First-principles data

At the HSE06-D3(BJ)//r2SCAN+rVV10 level, the reaction AlBr* + F* + HBr(g) → AlBr2* + HF(g) at a top Al atom (originally bonded to 3 F and 3 O) on fluorinated α-Al2O3(0001), with 10.2 F per nm² (in a rebuilt form of the surface, 1.37 nm² cell) (remark: not checked against measurements; the starting site has a lower form; the surface has many rebuilt forms, and lower ones may exist) shows a ΔE$_{uptake}$ of the ligand of 0.14 eV.
At the ωB97M-V//r2SCAN+rVV10 level, the reaction Hf(py)* + pyridine(g) → Hf(py)2* (py = pyridine) at a top Hf atom (originally bonded to 5 F and 1 O) on non-crystalline HfO$_{2}$ with 6.7 F atoms per square nanometre (1.19 nm^2 surface supercell) (remark: not checked against measurements; a state may be metastable; one patch of a glass that a learned potential made; the surface is metastable, as it has a lower form) shows a ΔE$_{uptake}$ of the ligand of -1.09 eV.
At the RPBE//r2SCAN+rVV10 level, the reaction Al* + TMEDA(g) → Al(TMEDA)* (TMEDA = tetramethylethylenediamine) at the added Al atom (originally bonded to 5 F) on α-AlF$_{3}$(01$\bar{1}$2) + 1 AlF$_{3}$ (1.92 nm^2 surface supercell) (remark: not checked against measurements) shows a ΔE$_{uptake}$ of the ligand of -1.43 eV.